Calculated properties

With DD-PBE0 on HSE06 geometries, we obtain for Fe at an interstitial site (Fe$_{i}$) in m-hafnium dioxide (charge +1, spin 3/2, about Ci symmetry) a net spin on all the Fe atoms of 2.92 electrons, a net spin on all the Hf atoms of -0.11 electrons and a net spin on all the O atoms of 0.19 electrons.
Calculations on a defect pair of a substitutional Sn impurity and Fe at an interstitial site (Sn$_{Si}$–Fe$_{i}$) in elemental silicon (charge +1, spin 3/2, about C2v symmetry) with HSE yield a net spin on all the Fe atoms of 2.77 electrons, a net spin on all the Si atoms of 0.18 electrons and a net spin on all the Sn atoms of 0.04 electrons.
With PBEsol on HSE06 geometries, we obtain for interstitial Fe in beta-Si3N4 (P63/m) (charge 0, spin 1, about S6 symmetry) a net spin on all the Fe atoms of 2.15 electrons, a net spin on all the N atoms of -0.02 electrons and a net spin on all the Si atoms of -0.13 electrons.
Calculations on Fe on Ti's site in rutile TiO2 (P42/mnm) (charge +2, spin 2, about Cs symmetry) with DD-PBE0 on HSE06 geometries yield a net spin on all the Fe atoms of 2.35 electrons, a net spin on all the O atoms of 1.71 electrons and a net spin on all the Ti atoms of -0.06 electrons.
With PBEsol on HSE06 geometries, we obtain for Fe substituting for Si (Fe$_{Si}$) in sinoite (disilicon dinitride oxide) (charge +1, spin 3/2, about C1 symmetry) (remark: the ground state is unsure) a net spin on all the Fe atoms of 2.23 electrons, a net spin on all the N atoms of 0.47 electrons, a net spin on all the O atoms of 0.20 electrons and a net spin on all the Si atoms of 0.10 electrons.
With PBEsol on HSE06 geometries, we obtain for Fe substituting for Ga (Fe$_{Ga}$) in gallium(III) nitride (charge 0, spin 5/2, about C3v symmetry) a net spin on all the Fe atoms of 3.83 electrons, a net spin on all the Ga atoms of 0.18 electrons and a net spin on all the N atoms of 0.99 electrons.